DFT results

Compound; Space group; System; Theory; Remark; Defect formation enthalpy ΔHf [eV]; experimental value
2H-gold; -; neutral single vacancy, pure-element reservoirs, 36-atom supercell; PET-OMat-S (machine-learned potential); -; 0.34; Au (fcc, Fm-3m): vacancy formation energy = 0.98 eV
CoIr; R3̄m; neutral Co-on-Ir antisite defect, in-plane biaxial strain of -1.5%, (0001) orientation (pseudocubic {111}), 32-atom simulation cell, Ir-rich growth conditions; PW91; "not the ground state; doubtful: it includes the strain energy of another functional's geometry"; -0.30; -
GaAlP2; P3m1; neutral Al vacancy, 36-atom cell, from the pure elements; PET-OMat-S+D3(BJ) (machine-learned potential); -; 5.05; -
In₄SSe₃; P3m1; neutral S vacancy, pure-element reservoirs, 32-atom supercell; LDA; doubtful: it includes the strain energy of another functional's geometry; 2.75; -
AlGaO₆Sc₂; R3; neutral Al-on-Ga antisite defect, pure-element reservoirs, 40-atom supercell; MACE-MPA-0+D3(BJ) (machine-learned potential); -; -2.79; -
Mo3CrN4; P-6m2; neutral Cr vacancy, 32-atom cell, from the pure elements; PBEsol; -; 1.87; -
HfTi3O8; Cmmm; neutral O vacancy (site 3 of 3), 24-atom cell, from the pure elements; MACE-MPA-0 (machine-learned potential); -; 4.36; -
Cs₃F₂H; Immm; neutral Cs vacancy (site 2 of 2), pure-element reservoirs, 30-atom supercell; MACE-MPA-0 (machine-learned potential); -; 1.20; -
CdO; Imm2; neutral Cu interstitial, under -1% of biaxial strain in the (110) plane, 32-atom cell, O-rich; PBEsol; -; 1.08; -
HfS₄Se₄Sn₂Zr; P3m1; neutral O in an interstitial position, pure-element reservoirs, 36-atom supercell; LDA; doubtful: it includes the strain energy of another functional's geometry; -1.72; -
boron nitride; P6̄m2; neutral N vacancy (site 2 of 2), B-rich environment, 48 atoms per supercell; LDA; doubtful: it includes the strain energy of another functional's geometry; 5.49; -
GeBi2Sb2Te7; P-3m1; neutral Te-on-Sb antisite, 36-atom cell, from the pure elements; SevenNet-l3i5 (machine-learned potential); doubtful: it includes the strain energy of another functional's geometry; 0.53; -
AgCuNi₄Sn₂; R3̄m; neutral Ni-on-Cu antisite defect, pure-element reservoirs, 32-atom supercell; MACE-MPA-0 (machine-learned potential); -; 0.09; -
In2GaAlAs4; R3m; neutral In vacancy (site 2 of 2), 32-atom cell, from the pure elements; LDA; doubtful: it includes the strain energy of another functional's geometry; 3.16; -
BiSb₃SeTe₅; Cm; neutral Li in an interstitial position, pure-element reservoirs, 30-atom supercell; r²SCAN+rVV10; doubtful: it includes the strain energy of another functional's geometry; -0.71; -
CNNb₂; R3̄m; neutral C vacancy, pure-element reservoirs, 28-atom supercell; PBEsol; -; 0.98; -
SSeTi; P3m1; neutral Ti vacancy, pure-element reservoirs, 27-atom supercell; PET-OMat-S (machine-learned potential); doubtful: it includes the strain energy of another functional's geometry; 5.63; -
CaMn₂Sb₂; P3̄m1; neutral Ca-on-Sb antisite defect, -2.4% biaxial epitaxial strain on (0001) (ordered-phase indexing), 30-atom simulation cell, elemental phases as reference; PBEsol; -; 3.54; -
HZO; I4₁/a; neutral Zr vacancy, pure-element reservoirs, 24-atom supercell; PET-OMat-S (machine-learned potential); -; 15.93; -
CsRbH2; R-3m; neutral Rb-on-Cs antisite, 28-atom cell, from the pure elements; revPBE; doubtful: it includes the strain energy of another functional's geometry; -0.11; -
InAl2Sb3; P3m1; neutral Al vacancy (site 2 of 2), 24-atom cell, from the pure elements; PBEsol; doubtful: it includes the strain energy of another functional's geometry; 1.82; -
trigonal selenium; P3₁21; neutral H in an interstitial position, pure-element reservoirs, 27-atom supercell; PBE+D3; doubtful: it includes the strain energy of another functional's geometry; 0.82; -
C₆Si₅Sn; P3m1; neutral Si-on-C antisite defect (site 5 of 6), pure-element reservoirs, 36-atom supercell; revPBE; doubtful: it includes the strain energy of another functional's geometry; 2.47; -
GeSb₂Se₄; -; neutral Se vacancy (site 3 of 4) in a sheet, pure-element reservoirs, 28-atom supercell; vdW-DF-C09; doubtful: it includes the strain energy of another functional's geometry; 1.83; -